rev-vdW-DF2 run on SiF/Rh(111), 1.01 nm² cell (remark: the surface itself rearranges; at best metastable in rev-vdW-DF2) finished: work function at a coverage of 15.9 per nm² = 6.56 eV, adsorbate Bader charge, averaged over the adlayer, at 15.9 adsorbates/nm² = 0.57 e
RPBE ΔSCF on r²SCAN+rVV10 geometries run on clean (110) surface of RuAl, C atom (bonded to 2 H, C and S) of intact adsorbed EtSH, coverage 1.00 per nm² (remark: not checked against measurements; at best metastable, as a reacted form is lower) finished: core-level C 1s binding-energy shift (relative to C bonded to 2 H, C and S in gaseous EtSH, after adding the adsorbate-free surface's work function) = -1.83 eV
r²SCAN-D4/SMD//B3LYP-D4 run on aqueous oxidation of the Si-H bond of Si(SiH3)(CH3)(OH)-H (a cluster model of silicon with carbon) by H2O2, 3 further explicit waters, etchant at 1 mol/L, multistep oxidation (remark: this method missed its lab check) finished: Gibbs free energy barrier at 25 °C (largest rise from the reactants or any preceding minimum) = 81.4 kJ/mol, log10(k_Eyring/s⁻¹) per bond at 25 °C with 1 mol/L etchant = -1.5
ωB97M-V//ωB97X-D3(BJ) run on gas-phase dissociation TaCl4(NMe2)⁺ → TaCl3(NMe2)⁺ + Cl (remark: not checked against measurements) finished: energy change on dissociation at 0 K = 1.66 eV
RPBE on r²SCAN+rVV10 geometries run on Pd adatom on free-standing 1H-MoS2 monolayer with a θ = 21.8° 5-7 tilt GB featuring Mo-Mo bonds (remark: the same calculation in r2SCAN+rVV10 missed its lab check) finished: binding energy at the global-minimum site with respect to the free atom, positive if bound = 2.56 eV, E_TS (through-sheet penetration, free atom = 0) = -0.30 eV, lowest-energy-site energy with respect to an adatom on the pristine monolayer = -1.04 eV, saddle-point energy for permeation through the sheet, relative to an adatom on the pristine sheet = 1.22 eV
r²SCAN+rVV10 run on WCl6 adsorbed on Si(100)-(2×1), with one H on each dimer atom, coverage 0.85 per nm², intact (remark: the gap nearly closes, so it's sensitive to the cell and method) finished: smallest interatomic distance between non-bonded adsorbate Cl and surface Si atoms = 3.36 angstrom, maximum adsorption-induced W–Cl bond length change = 0.017 angstrom
PBE0-D3(BJ)//ωB97X-D3(BJ) run on MoClBr⁺ + Br + 2e⁻ channel in electron ionization of gaseous MoClBr2 (remark: not checked against measurements) finished: 0 K thermochemical limit for the reaction = 11.86 eV
r2SCAN run on In-Ga-Zn oxide (amorphous, 1:2:1 metal atomic ratio), H atom (neighbours Ga at 1.59 Å (which has 3 O), In at 1.97 Å (5 O); nearest O at 2.64 and 2.69 Å) at an O vacancy holding one H (charge 0; as H on metal; the missing O was bonded to 1 In and 2 Ga; nearest metals Ga at 1.9 Å, In at 2.1 Å, Ga at 2.6 Å, Zn at 2.7 Å and In at 3.3 Å) (remark: a learned potential made the glass; this form is never the stable one in HSE06) finished: s-orbital spin population in the atom's PAW sphere = 0.002 electrons
ωB97M(2)//PBE0-D3(BJ) run on gas-phase reaction ZrF(OMe)3 → ZrF(OMe)2 + OMe (remark: not checked against measurements) finished: bond dissociation enthalpy at 298 K = 476.0 kJ/mol
r²SCAN-D4//ωB97X-D3(BJ) run on CHFI⁺ + F + 2e⁻ channel in electron ionization of gaseous CHF2I finished: 0 K thermochemical limit for the reaction = 13.02 eV
PBE0-D3(BJ)//ωB97X-D3(BJ) run on the gas-phase dissociative ionization e⁻ + SiH3CH2SiH2Me → SiH3CH2SiHCH3 + H⁺ + 2 e⁻, parent molecule: 1,3-disilabutane (remark: not checked against measurements) finished: 0 K thermochemical limit for the reaction = 17.36 eV
CCSD(T)//ωB97X-D3(BJ) run on electron-attachment-induced fragmentation of vapor-phase PFCl into PCl⁻ and neutral F (remark: not checked against measurements) finished: 0 K thermochemical limit for the reaction = 3.65 eV
CCSD(T)//ωB97X-D3(BJ) run on gaseous SiH2(NSi2H6), name: (disilylamido)dihydridosilicon (remark: not checked against measurements) finished: ionisation energy (vertical) = 7.73 eV, adiabatic ionization energy (AIE) = 6.58 eV, vertical electron affinity (VEA) = 0.88 eV, adiabatic electron affinity = 1.74 eV, E(neutral) − E(anion) at the anion's equilibrium geometry = 2.56 eV
r²SCAN+rVV10 run on freestanding HfO2 thin film with (111) surfaces and 5 cation layers derived from the cubic P-43m structure, with 2 H2O taken up on each face per 44 Å² cell (remark: not checked against measurements; the film left that phase as it relaxed, and what it became depends on the search; sensitive to the arrangement of H) finished: mean length of the bonds from μ_2-OH to cations on the higher-vacuum-level face = 2.12 angstrom, atoms-in-molecules (AIM) charge averaged over OH species bonded to 2 cations on the face with the higher-lying vacuum level = -0.68 e
optB86b-vdW on r²SCAN geometries run on molybdenum nitride (MoN) (Pnma), Co incorporated on the N sublattice (remark: not checked against measurements; the perfect host can distort, which makes this less sure) finished: solution energy of Co relative to bulk Co and N2 = 4.26 eV
r²SCAN+rVV10 run on hydroxylated m-ZrO2(-111) with 4.5 bridging OH/nm², reaction O-H* + MoCl5 → O-MoCl4* + HCl at a full inhibitor layer of acetic acid (bound by AcOH + OH* → C2H3O2* + H2O; 4.5 per nm²), less one molecule per cell,, 1.33 nm² cell (remark: an unconfirmed saddle) finished: Bader charge on the reacting O atom in the transition state = -1.20 e, Bader charge on the reacting H atom in the transition state = 0.62 e, Bader charge on the reacting Mo atom in the transition state = 2.21 e, Bader charge on the reacting Cl atom in the transition state = -0.71 e
optB88-vdW//rev-vdW-DF2 run on adlayer of RuCp on Ru(10-11), 1.59 nm² cell (remark: not checked against measurements) finished: adlayer formation energy per adsorbate at 0.6/nm², with bulk Ru, gaseous CH4 and gaseous H2 as reference states = 4.24 eV, adlayer formation energy per adsorbate at 1.3/nm², with bulk Ru, gaseous CH4 and gaseous H2 as reference states = 4.25 eV, adlayer formation energy per adsorbate at 1.9/nm², with bulk Ru, gaseous CH4 and gaseous H2 as reference states = 4.29 eV, adlayer formation energy per adsorbate at 2.5/nm², with bulk Ru, gaseous CH4 and gaseous H2 as reference states = 4.29 eV, adlayer formation energy per adsorbate at 3.2/nm², with bulk Ru, gaseous CH4 and gaseous H2 as reference states = 4.42 eV, adlayer formation energy per adsorbate at 3.8/nm², with bulk Ru, gaseous CH4 and gaseous H2 as reference states = 4.50 eV
PBEsol ΔSCF on r²SCAN+rVV10 geometries run on dried amorphous SiO2, with strained, exposed Si and 1.4 free OH per nm², C atom (in C6H10; bonded to 2 H and 2 C; one of 2 alike) of reacted 3-hexyne (inserted into a surface Si-O bond), coverage 0.69 per nm² (remark: its lab check passed, but had no case like this; one small patch, and a learned potential made the glass; the surface is metastable, as it has a lower form; other products may be lower) finished: C 1s XPS peak position on a binding-energy scale zeroed at the adsorbate-free surface's vacuum level and calibrated with one measured line = 290.61 eV
harmonic transition-state theory on RPBE//rev-vdW-DF2 run on the reaction Al(acac)I2* → Al(acac)I* + I* on Al/Sc-terminated Al3Sc(111), acac: acetylacetonate finished: log10 k_f(200 °C) in s⁻¹ = 11.0, log10 k_f(300 °C) in s⁻¹ = 11.3, log10 k_f(400 °C) in s⁻¹ = 11.5, log10 k_b (s⁻¹ per site, unit coverages) at 300 °C = 9.9, log10 of the reactive sticking probability at 300 °C = -7.8
r2SCAN run on amorphous InGaZnO4, O atom (bonded to 1 In and 2 Ga; 3.23 Å from the defect) at an O vacancy holding one H (charge +1; as H on metal; the missing O was bonded to 2 In and 1 Zn; nearest metals In at 2.0 Å, In at 2.2 Å, Zn at 2.6 Å, Ga at 3.4 Å and Ga at 3.6 Å) (remark: not checked against measurements; a learned potential made the glass; includes a lasting rearrangement of the glass; without the cell's charged background, about 0.2 eV higher per unit of positive charge; with the core hole its sign may differ) finished: initial-state ΔBE(O 1s) vs. the O mean in the defect-free film = 0.00 eV, initial-state O 1s core-level binding energy shift relative to the same atom in the defect-free structure = -0.13 eV
optB88-vdW//rev-vdW-DF2 run on N/Cu(111) adlayer system with atomic N, 0.9 nm² cell (remark: the surface itself rearranges) finished: average formation energy per adsorbate at a coverage of 4.4 nm⁻², relative to gas-phase N2 = 0.95 eV, average formation energy per adsorbate at a coverage of 6.7 nm⁻², relative to gas-phase N2 = 0.97 eV
binary-encounter-Bethe (BEB) theory on Hartree-Fock orbitals with an ωB97M-V threshold run on gaseous ZnEt(iPr), name: ethyl(isopropyl)zinc (remark: not checked against measurements) finished: total ionization cross section at an incident electron energy of 10 eV = 0.317 Å², total ionization cross section at an incident electron energy of 12 eV = 0.844 Å², total ionization cross section at an incident electron energy of 15 eV = 2.37 Å², total ionization cross section at an incident electron energy of 20 eV = 6.08 Å², total ionization cross section at an incident electron energy of 30 eV = 11.4 Å², total ionization cross section at an incident electron energy of 50 eV = 15.8 Å²
ωB97M-V//ωB97X-D3(BJ) run on appearance of H⁺ from gaseous FeH2(CO)2 under electron impact (co-products: FeH(CO)2 + 2 e⁻) (remark: not checked against measurements; a ground state's spin is unsure) finished: 0 K thermochemical limit for the reaction = 15.94 eV
PBEsol + Landauer transport run on (321) twin in C11b-type WSi2 (remark: the same calculation in r2SCAN missed its lab check on pure metals' clean boundaries; sensitive to the cell, as the crystal has few channels) finished: specific resistance = 24.0 fΩ m², mean electron reflection probability = 77.2 %, ballistic Landauer conductance per unit area = 0.03216 ×10¹⁵ S/m²
r²SCAN-D4//PBE0-D3(BJ) run on the gas-phase reaction LaCl3(py) → LaCl3 + pyridine, py: pyridine (remark: not checked against measurements) finished: bond dissociation enthalpy at 298 K = 124.3 kJ/mol
ωB97M-V//r²SCAN+rVV10 run on amorphous-phase Al2O3, θ(F) = 7.2 nm⁻², reaction Al(OCH3)2* + F* + Si(CH3)3(OCH3)(g) → Al(OCH3)3* + SiF(CH3)3(g) at a top Al atom (originally bonded to 2 O and 2 F), 1.11 nm² cell (remark: not checked against measurements; a state may be metastable; one patch of a glass that a learned potential made; the surface is metastable, as it has a lower form) finished: reaction energy of the ligand uptake step = 0.29 eV
LDA on r²SCAN geometries run on nickel silicide (NiSi2) (Fm-3m), slip along [100] on the (001) plane, between atomic planes 1.31 Å apart, under 2% tensile biaxial strain in the plane (remark: not checked against measurements) finished: γ_usf, relaxed parallel as well as perpendicular to the slip plane = 1395 mJ/m²
rev-vdW-DF2 run on CHNH2* → CNH2* + H* on the Si-terminated Mo3Si(110) surface (remark: this method missed its lab check) finished: activation energy from the adsorbed reactant = 1.00 eV
transition-state theory on rev-vdW-DF2//r²SCAN+rVV10 run on bare W(110) slab, reaction [C4H11O3P]* + Ru(tmm)(CO)3 → [C4H11O3P]Ru(tmm)(CO)2* + CO (Ru(tmm)(CO)3 = tricarbonyl(trimethylenemethane)ruthenium) at a full inhibitor layer of butylphosphonic acid (bound by BuPO3H2 → PC4H10O3* + ½ H2; 5.4 per nm²), less one molecule per cell,, 1.48 nm² cell, gas at 10 Pa (remark: not checked against measurements; a structure isn't fully relaxed; from a constrained structure, not a true saddle; the reference layer relaxed to a lower form; with estimated vibrations) finished: decadic logarithm of the rate coefficient in s⁻¹ for reaction out of the adsorbed state at 250 °C = -27.4
PBEsol run on zinc-blende SiGe (F-43m), Zn migration by the interstitial mechanism, an ordered alloy, path: the lowest for long-range travel, charge 0 (remark: not checked against measurements) finished: migration energy ΔE_m = 0.98 eV, volume of migration, defined as +∂E_m/∂p = 2.0 Å^3, slope of migration energy vs. tensile biaxial strain in the (001) plane = -13 meV/%, minimum strain derivative of the migration barrier over orientations, uniaxial stress along [110] (tensile strain positive) = -54 meV/%, (∂E_m/∂ε)_max over orientations, uniaxial stress along [110], tension positive = 42 meV/%
B2GP-PLYP-D3(BJ)//ωB97X-D3(BJ) run on electron-attachment-induced fragmentation of vapor-phase SbOBr3 into SbOBr2⁻ and neutral Br (remark: not checked against measurements) finished: 0 K thermochemical limit for the reaction = -1.94 eV
r²SCAN+rVV10 with PBEsol's Born charges and ε∞ run on rutile TiO2, (001) film clamped to the lattice of RhO2, space group P42/mnm, the ideal rutile cell's axes a ≤ b, single domain at 0 K and fixed strain (remark: this method missed its lab check; undoped rutile TiO2 comes out much too soft) finished: mean zero-frequency dielectric permittivity ε(0) = 190, static relative permittivity along the film normal = 251, static dielectric constant along a = 160, static dielectric constant along b = 160, static permittivity parallel to the c axis = 251